Simulation summary

Bi2ZnSrCa (Cmc21) | DFT (r2SCAN) | volume: 32.4 Å³ per atom